Crystal & Symmetry & System & Method & Remark & Result \\
\hline
the reactant complex of the gas-phase ligand exchange Cu(dmap)2 + Zn(C2H5)2 → Cu(C2H5)(dmap) + Zn(C2H5)(dmap) & - & doublet; dmap: 1-dimethylamino-2-propoxide & ωB97X-D3(BJ) & - & Cu-O distance (bond that the reaction breaks) 1.91 Å; Cu-O Mayer bond order (bond that the reaction breaks) 1.00; Zn-C distance (bond that the reaction breaks) 2.00 Å; Zn-C Mayer bond order (bond that the reaction breaks) 0.94; Cu-C distance (bond that the reaction forms) 3.74 Å; Cu-C Mayer bond order (bond that the reaction forms) 0.00 \\
first intermediate in the aqueous cleavage of the Si-P bond of Si(OH)3-PH2 (a cluster model of phosphorus-doped silicon) by OH⁻ & - & 3 further explicit waters, etchant at 1 mol/L, associative path; at this point: adduct & B3LYP-D4/C-PCM & - & Si-P distance (bond to the leaving group) 2.296 Å \\
the aqueous cleavage of the Si-N bond of SiF3-N(CH3)SiH3 (a cluster model of SiCN) by H3PO4 & - & 3 further explicit waters, etchant at 1 mol/L, associative path & LC-ωPBE-D3(BJ)/SMD//B3LYP-D4 & this method missed its lab check; the change with temperature is unreliable; rough, as its top isn't a saddle; ωB97M-V's Si-N barriers are far below those from measured etch rates & log10 of the Eyring rate per bond in s⁻¹ (80 °C, 1 mol/L of etchant) 5.5; log10 of the Eyring rate per bond in s⁻¹ (160 °C, 1 mol/L of etchant) 5.0 \\
a-La$_2$O$_3$ & - & reaction La-O + H2 → La-H + H-O of one molecule with one La-O bond, at one 2.31 Å bond picked as typical, with the attacked La bonded to 5 O, and the leaving O to 4 La at angles of 98°, 103° and 124° to the bond, in the product & r2SCAN+rVV10 & a learned potential made the glass; other bonds change too; the attacked bond doesn't fully break & Bader charge of the attacked La 2.04 e; Bader charge of the leaving O -1.37 e; Bader charge of the molecule's attacking H -0.64 e; Bader charge of the transferred H 0.60 e \\
bare MgO(100) surface & - & ligand transfer O* + CF4 → O-CF3* + F*, which hands F to a top Mg atom (originally bonded to 5 O), 1.41 nm² cell & HSE06-D3(BJ)//r2SCAN+rVV10 & not checked against measurements & adsorption energy before reaction (negative if bound) -0.23 eV; reaction energy (from the separated reactants to the product) -0.52 eV \\
interstitial sodium near the interface between amorphous Al$_2$O$_3$ and the underlying amorphous InGaZn$_4$O$_7$ & - & 1.4 Å into the amorphous Al2O3 from interface 1, bonded to 6 O at charge +1 & r²SCAN & one site in one model; shallow levels aren't counted & stable charge across the gap of amorphous InGaZn4O7 1 e \\
Si$_3$H$_8$(ads) → SiH$_3$SiHSiH$_3$(ads) + H(ads) on Si-terminated PtSi(011), axes b < a < c, at an F precoverage of 5.1 nm⁻² & - & 1.58 nm² cell & RPBE//rev-vdW-DF2 & it binds differently on the clean surface & energy of the transition state less that on the clean surface, both relative to the gas 0.69 eV \\
bare Ta(110) & - & ordered monolayer of the sulfonic acid C12H26O3S (R-SO3H → RSO3* + ½ H2, R = dodecyl) & optB88-vdW on rev-vdW-DF2 geometries & not checked against measurements; a small difference, which magnifies errors & reaction energy per added molecule (on going from 3.72 to 4.35 per nm², negative if favourable) -3.3 eV; reaction energy per added molecule (on going from 4.35 to 5.21 per nm², negative if favourable) -3.8 eV \\
gas-phase formation of SiF$_3$CH$_3$ and CH$_4$ from SiF$_2$(CH$_3$)$_2$ and HF by protonolysis & - & - & ωB97M-V//ωB97X-D3(BJ) & - & reaction enthalpy at 298 K -148.8 kJ/mol; Gibbs energy of reaction at 100 °C and 1 bar -145.3 kJ/mol; Gibbs energy of reaction at 200 °C and 1 bar -144.0 kJ/mol; Gibbs energy of reaction at 300 °C and 1 bar -142.5 kJ/mol; Gibbs energy of reaction at 400 °C and 1 bar -140.8 kJ/mol \\
interstitial oxygen near the interface of amorphous Al$_2$O$_3$ on (-201) β-Ga$_2$O$_3$ & - & 3.3 Å into the amorphous Al2O3 from interface 1, bonded to 3 Al at charge +2, bonded to 3 Al + 1 Ga at charge -2 & r²SCAN & one site in one model; shallow levels aren't counted; probably a metastable form; the defect moves or rebonds away from this site; its depth differs with its charge & stable charge with the Fermi level at the VBM of β-Ga2O3 1 e; stable charge with the Fermi level at the CBM of β-Ga2O3 -2 e \\
β-gallia & - & Ni at an interstitial site (Ni$_\text{i}$), charge +2, 2 unpaired electrons & HSE06 (partly with r2SCAN force constants) + T-matrix & not checked against measurements; the defect's scattering is probably a little low; a charged defect's resonance can depend on the cell's size; leaves out scattering by the defect's spin or reorientation & lowest resonant phonon-scattering frequency (sharp or broad, from the scattering phase shifts) 2.6 THz \\
pristine Rh(111) & - & ordered monolayer of the carboxylic acid C12H25NO2 (R-COOH → RCOO* + ½ H2, R = 11-aminoundecyl) & rev-vdW-DF2 & not checked against measurements; a small difference, which magnifies errors & reaction energy per added molecule (on going from 4.02 to 4.60 per nm², negative if favourable) -1.6 eV; reaction energy per added molecule (on going from 4.60 to 5.36 per nm², negative if favourable) -1.5 eV \\
diamond-cubic Ge & Fd-3m & Tc on Ge's site, in its lowest form at each charge & DD-r2SCAN & - & lowest principal value of the elastic dipole (positive if it expands the crystal) (charge 0) -0.3 eV; middle principal value of the elastic dipole (positive if it expands the crystal) (charge 0) -0.3 eV; highest principal value of the elastic dipole (positive if it expands the crystal) (charge 0) 0.6 eV \\
bare β-Si3N4(0001) & - & surface Si atom (bonded to 3 N, and to Cl of the adsorbate; 0.2 Å below the adsorbate-free surface's top heavy atom) beside reacted SiHCl3 (split into Cl2HSi (on N and Si) and Cl (on Si)), coverage 0.67 per nm² & r2SCAN ΔSCF on r2SCAN+rVV10 geometries & its lab check passed, but had no case like this; the surface is metastable, as it has a lower form; other products may be lower & core-level Si 2p3/2 binding energy (from the vacuum level of the adsorbate-free surface, calibrated to one measured line) 107.95 eV; core-level Si 2p3/2 binding-energy shift (relative to the substrate's own line) 1.14 eV; initial-state part of the Si 2p3/2 shift (relative to the substrate's own line) 1.11 eV; final-state (screening) part of the Si 2p3/2 shift (relative to the substrate's own line) 0.03 eV \\
GaAlSb2 & P-4m2 & Pt on Al's site, an ordered alloy, with the pure elements as reservoirs & HSE06 & a hybrid suits this metal reservoir poorly; not checked against measurements & formation energy with Fermi level in mid gap 1.29 eV; most stable charge with Fermi level in mid gap -1 e; formation energy with Fermi level at valence band top (charge +1) 1.18 eV; formation energy with Fermi level at valence band top (charge 0) 1.40 eV; formation energy with Fermi level at valence band top (charge -1) 1.84 eV; formation energy with Fermi level at valence band top (charge -2) 2.78 eV \\
surface step SiH$_3$CH$_3$* → SiH$_2$CH$_3$* + H* on the Ni termination of δ-Ni$_2$Si(100) (cell axes b < a < c) covered beforehand with 7.6 CH$_3$ per nm² & - & 1.05 nm² cell & r2SCAN+rVV10//rev-vdW-DF2 & not checked against measurements; the surface itself rearranges; the layer rearranges into a higher form than its reference, and a lower one may exist; the search may have missed a lower arrangement of the layer & reaction energy (each species adsorbed separately) 0.07 eV \\